First-principles data

Compound & Symmetry & Case & expt. & Functional & Remark & Calculated bandgap [eV] \\
\hline
GdAgO$_{3}$ & Pbcm, orthorhombic & - & - & HSE06 hybrid DFT & - & 2.88 \\
BaCu$_{2}$O$_{4}$ & I4$_{1}$/a, tetragonal & - & - & HSE06+D3 & - & 2.31 \\
CsDy3Se5 & Pnma & - & - & HSE06 hybrid DFT & 4f levels left out & 2.05 \\
BONH$_{2}$ & Cc, monoclinic & - & - & an optimally tuned hybrid & - & 9.37 \\
cubic F6NOSb & I213 & - & - & r2SCAN+rVV10 & - & 3.51 \\
PtS$_{2}$ & P$\bar{3}$m1, trigonal & - & band gap 0.95 eV (layer-type structure) & HSE06+D3 & - & 0.70 \\
Ca$_{2}$NiTiO$_{5}$ & P2$_{1}$/m, monoclinic & - & - & HSE06 hybrid DFT & - & 3.37 \\
Ba$_{2}$GeAs$_{4}$ & I$\bar{4}$2d, tetragonal & - & - & r2SCAN+rVV10 & - & 0.74 \\
KFeS$_{2}$ & C2/c, monoclinic & - & - & HSE06 hybrid DFT & - & 2.24 \\
Ga$_{2}$BP$_{3}$N$_{8}$ & R3, rhombohedral & - & - & HSE06 hybrid DFT & - & 5.16 \\
LuCo$_{2}$Si$_{2}$ & Pbcm, orthorhombic & - & - & r2SCAN meta-GGA & - & 0.00 \\
ordered Cd$_{0.5}$Zn$_{0.5}$Sb$_{2}$ & P4$_{1}$, tetragonal & - & - & r2SCAN meta-GGA & - & 0.86 \\
BiScO$_{4}$ & I$\bar{4}$m2, tetragonal & - & - & G0W0 with spin-orbit coupling & - & 3.04 \\
CaV$_{2}$O$_{6}$ & Pbcn, orthorhombic & - & - & r2SCAN+U & - & 2.76 \\
HgCd3GeTe6 & C2 & - & - & HSE06 hybrid DFT & - & 1.36 \\
Pt$_{2}$HfO$_{6}$ & Pmn2$_{1}$, orthorhombic & - & - & HSE06 hybrid DFT & - & 2.25 \\
CuAsTeSe & Pnma, orthorhombic & - & - & HSEsol & - & 0.86 \\
BeSiS3 & P-42m & - & - & GW (G0W0@r2SCAN) & - & 4.15 \\
CsVSe$_{2}$ & P$\bar{1}$, triclinic & - & - & HSE06 hybrid DFT & - & 1.78 \\
BiIrS & P213 & - & - & r2SCAN+rVV10 & - & 0.98 \\
K2TaSbO6 & P4/mmm & - & - & HSE06 hybrid DFT & - & 2.43 \\
NbSI$_{2}$ & C2, monoclinic & - & - & G0W0 with spin-orbit coupling & - & 1.39 \\
LiZn2InTe4 & I-42m & - & - & HSE06 hybrid DFT & - & 2.19 \\
InGaSe$_{3}$ & Cc, monoclinic & - & - & DD-r2SCANH with spin-orbit coupling & - & 2.00 \\
PtSnS$_{3}$ & Pnma, orthorhombic & - & - & r2SCAN+rVV10 & - & 0.00 \\
LaTaO$_{4}$ & P2$_{1}$/c, monoclinic & - & - & HSE06 hybrid DFT & - & 5.03 \\
HoNb3O6 & Cm & no spin & - & r2SCAN meta-GGA & 4f levels left out & 1.67 \\
Tb$_{2}$OBr$_{3}$ & C2/m, monoclinic & start: r²SCAN & - & GW (G0W0@r2SCAN) & 4f levels left out & 1.94 \\
CuHgCdAlTe$_{4}$ & I$\bar{4}$, tetragonal & - & - & r2SCAN+rVV10 & - & 0.90 \\
CaRh2O4 & P4122 & - & - & r2SCAN meta-GGA & - & 1.81 \\
Sn$_{3}$Te$_{2}$Se & P3m1, trigonal & - & - & HSE06 hybrid DFT & - & 0.20 \\
K2NaMoO3F3 & R3 & - & - & HSE06 hybrid DFT & - & 5.31 \\